DFT results

formula & symmetry & system & functional & remark & top zone-centre optical mode [cm^-1] \\
\hline
KS & P-62m & - & DFT-PBEsol & without LO-TO splitting & 477 \\
orthorhombic Pt$_3$PdSi$_2$ & Amm2 & - & MACE-MPA-0 (machine-learned potential) & without LO-TO splitting & 383 \\
trigonal SbAlPAs & P3m1 & - & DFT-PBE & without LO-TO splitting & 465 \\
tetragonal NaZnAs & P4/nmm & +1.5% (001) biaxial strain & DFT-r2SCAN & without LO-TO splitting & 221 \\
CuAu-ordered Ga$_{0.5}$Al$_{0.5}$As & P-4m2 & - & RPBE+D3 & without LO-TO splitting & 368 \\
monoclinic Co$_2$PtNiSi$_4$ & Pm & - & GFN1-xTB (tight binding) & doubtful: it relaxed to a cell whose proportions differ from the given one's by over 8%; without LO-TO splitting & 405 \\
hexagonal Ag$_2$InGaO$_4$ & P-6m2 & - & MACE-MPA-0 (machine-learned potential) & without LO-TO splitting & 595 \\
trigonal PtTe$_2$ & P-3m1 & - & rev-vdW-DF2 & without LO-TO splitting & 164 \\